{"formula": "KAg2P", "sg": "Fddd", "xc": "r²SCAN+rVV10", "density [g/cc]": 4.03, "signed distance to the hull of all other phases (positive above) [meV atom⁻¹]": 192, "cohesive energy [eV atom⁻¹]": 2.81}
{"formula": "Na2PtS2", "sg": "#71", "xc": "r²SCAN+rVV10", "density [g/cc]": 5.19, "signed distance to the hull of all other phases (positive above) [meV atom⁻¹]": 16, "cohesive energy [eV atom⁻¹]": 3.90}
{"formula": "WSBr4", "sg": "#79", "observed": "WSBr4 (P21/c): density = 5.06 g/cm³ (single crystal, X-ray density, X-ray diffraction)", "xc": "r²SCAN+D4", "density [g/cc]": 4.70, "signed distance to the hull of all other phases (positive above) [meV atom⁻¹]": 16}
{"formula": "RuRhSb2", "sg": "#4", "xc": "r²SCAN+rVV10", "density [g/cc]": 10.46, "signed distance to the hull of all other phases (positive above) [meV atom⁻¹]": 277, "cohesive energy [eV atom⁻¹]": 4.65, "density of states at the Fermi level [per eV per atom]": 0.80}
{"formula": "C15 YFe2", "xc": "r2SCAN", "density [g/cc]": 6.68, "signed distance to the hull of all other phases (positive above) [meV atom⁻¹]": 56, "cohesive energy [eV atom⁻¹]": 4.44, "density of states at the Fermi level [per eV per atom]": 1.14}
{"formula": "K5CdP2", "sg": "#164", "xc": "r2SCAN", "density [g/cc]": 1.88, "cohesive energy [eV atom⁻¹]": 1.89, "density of states at the Fermi level [per eV per atom]": 0.221}
{"formula": "SiN", "sg": "#194", "observed": "SiN (phase not stated): density = 3.17 g/cm³ (silicocyanogen, (Si2N2)x)", "xc": "r²SCAN+rVV10", "density [g/cc]": 3.02, "cohesive energy [eV atom⁻¹]": 5.67}
{"formula": "Sn2SbSF5", "sg": "#6", "xc": "r2SCAN", "density [g/cc]": 4.22, "signed distance to the hull of all other phases (positive above) [meV atom⁻¹]": 104, "cohesive energy [eV atom⁻¹]": 3.75}
{"formula": "NaBiTeS", "sg": "#160", "xc": "vdW-DF3-opt2", "density [g/cc]": 5.85, "signed distance to the hull of all other phases (positive above) [meV atom⁻¹]": 17}
{"formula": "YSBr", "sg": "#59", "observed": "density = 3.79 g/cm³ (FeOCl type, X-ray density)", "xc": "optB86b-vdW", "density [g/cc]": 3.84, "signed distance to the hull of all other phases (positive above) [meV atom⁻¹]": 3}
{"formula": "Pb2Bi", "sg": "#139", "xc": "r2SCAN", "density [g/cc]": 10.99, "signed distance to the hull of all other phases (positive above) [meV atom⁻¹]": 74, "cohesive energy [eV atom⁻¹]": 2.56, "density of states at the Fermi level [per eV per atom]": 0.50}
{"formula": "BaGa2Se4", "sg": "Cccm", "observed": "density = 4.78 g/cm³ (SrAl2Se4 type, directly measured density)", "xc": "r²SCAN+rVV10", "density [g/cc]": 4.91, "signed distance to the hull of all other phases (positive above) [meV atom⁻¹]": -29, "cohesive energy [eV atom⁻¹]": 4.00}